First-principles data

At the r²SCAN level, monoclinic Al8P3As2Sb3 (Pm) shows a mean interatomic distance between aluminum and its 4 nearest neighbouring atoms of 2.510 Å.
According to GGA-PBE, triclinic In6AlGaP8 (P1) has a mean interatomic distance between aluminum and its 4 nearest neighbouring atoms of 2.431 Å.
At the GGA-PBE level, monoclinic GaSc2AlB2N6 (Cm) shows a mean interatomic distance between aluminum and its 4 nearest neighbouring atoms of 1.919 Å and a mean interatomic distance between scandium and its 4 nearest neighbouring atoms of 2.094 Å.
At the GGA-PBE level, triclinic In3AlGa2P5As (P1) shows a mean interatomic distance between aluminum and its 4 nearest neighbouring atoms of 2.411 Å.
According to r²SCAN, triclinic Al3InGa2As6 (P1) has a mean interatomic distance between aluminum and its 4 nearest neighbouring atoms of 2.463 Å.
According to GGA-PBE, monoclinic Ga2ScAl3B2N8 (Cm) has a mean interatomic distance between aluminum and its 4 nearest neighbouring atoms of 1.920 Å and a mean interatomic distance between scandium and its 4 nearest neighbouring atoms of 2.075 Å.
At the GGA-PBE level, monoclinic AlInGa2O6 (Cm) shows a mean interatomic distance between aluminum and its 4 nearest neighbouring atoms of 1.844 Å and a mean interatomic distance between indium and its 4 nearest neighbouring atoms of 2.020 Å.
According to GGA-PBEsol, monoclinic Ag4Al3GaSe4Te4 (C2) has a mean interatomic distance between aluminum and its 4 nearest neighbouring atoms of 2.518 Å and a mean interatomic distance between gallium and its 4 nearest neighbouring atoms of 2.530 Å.
At the r²SCAN level, triclinic Li4Al3GaO8 (P1) shows a mean interatomic distance between aluminum and its 4 nearest neighbouring atoms of 1.767 Å.
At the GGA-PBEsol level, monoclinic ScAlB2N4 (Pm) shows a mean interatomic distance between aluminum and its 4 nearest neighbouring atoms of 1.919 Å and a mean interatomic distance between scandium and its 4 nearest neighbouring atoms of 2.040 Å.
According to GGA-PBEsol, In3GaAl2N6 (Cm) has a mean interatomic distance between aluminum and its 4 nearest neighbouring atoms of 1.953 Å.
According to GGA-PBE, orthorhombic InAlGa2Sb4 (Pmm2) has a mean interatomic distance between aluminum and its 4 nearest neighbouring atoms of 2.703 Å.
At the GGA-PBE level, monoclinic ScIn2Al3N6 (Cm) shows a mean interatomic distance between aluminum and its 4 nearest neighbouring atoms of 1.945 Å.
According to GGA-PBE, monoclinic InAl5N6 (Cm) has a mean interatomic distance between aluminum and its 4 nearest neighbouring atoms of 1.923 Å.
According to r²SCAN, monoclinic Al3GaAs3Sb (Pm) has a mean interatomic distance between aluminum and its 4 nearest neighbouring atoms of 2.513 Å and a mean interatomic distance between gallium and its 4 nearest neighbouring atoms of 2.513 Å.
At the GGA-PBEsol level, monoclinic AlGaO3 shows a mean interatomic distance between aluminum and its 4 nearest neighbouring atoms of 1.891 Å and a mean interatomic distance between gallium and its 4 nearest neighbouring atoms of 1.845 Å.
At the GGA-PBE level, orthorhombic Al2In2PAs3 (Pmm2) shows a mean interatomic distance between aluminum and its 4 nearest neighbouring atoms of 2.479 Å.
At the GGA-PBEsol level, In2AlGaP2As2 (Fmm2) shows a mean interatomic distance between aluminum and its 4 nearest neighbouring atoms of 2.430 Å.
According to r²SCAN, monoclinic ordered Al0.5Ga0.5P (Cm) has a mean interatomic distance between aluminum and its 4 nearest neighbouring atoms of 2.429 Å.
At the GGA-PBEsol level, In2AlGa2As5 (P1) shows a mean interatomic distance between aluminum and its 4 nearest neighbouring atoms of 2.464 Å.
According to GGA-PBE, ScAlO3 (Cm) has a mean interatomic distance between aluminum and its 4 nearest neighbouring atoms of 1.884 Å.
At the r²SCAN level, orthorhombic AlIn2GaSe4 (I222) shows a mean interatomic distance between aluminum and its 4 nearest neighbouring atoms of 3.275 Å.
According to GGA-PBEsol, orthorhombic Al3GaP3As (Amm2) has a mean interatomic distance between aluminum and its 4 nearest neighbouring atoms of 2.390 Å.
According to GGA-PBE, In3Ga3AlBN8 (Cm) has a mean interatomic distance between aluminum and its 4 nearest neighbouring atoms of 2.008 Å and a mean interatomic distance between boron and its 4 nearest neighbouring atoms of 1.778 Å.
At the GGA-PBE level, monoclinic ordered Ga0.5Al1.5O3 (Cm) shows a mean interatomic distance between aluminum and its 4 nearest neighbouring atoms of 1.873 Å.
According to GGA-PBEsol, triclinic InAl3Ga2N6 (P1) has a mean interatomic distance between aluminum and its 4 nearest neighbouring atoms of 1.908 Å.
At the r²SCAN level, monoclinic CsAlS2 (C2/c) shows a mean interatomic distance between aluminum and its 4 nearest neighbouring atoms of 2.253 Å.
At the r²SCAN level, monoclinic Sc2AlB5N8 (Cm) shows a mean interatomic distance between aluminum and its 4 nearest neighbouring atoms of 1.943 Å and a mean interatomic distance between scandium and its 4 nearest neighbouring atoms of 2.139 Å.
According to r²SCAN, monoclinic InAlS3 (Cc) has a mean interatomic distance between aluminum and its 4 nearest neighbouring atoms of 2.271 Å.
According to GGA-PBE, monoclinic InGaScAlO6 (Cm) has a mean interatomic distance between aluminum and its 4 nearest neighbouring atoms of 1.843 Å and a mean interatomic distance between scandium and its 4 nearest neighbouring atoms of 2.106 Å.
At the GGA-PBE level, monoclinic ordered AlP0.875Sb0.125 (Cm) shows a mean interatomic distance between aluminum and its 4 nearest neighbouring atoms of 2.424 Å.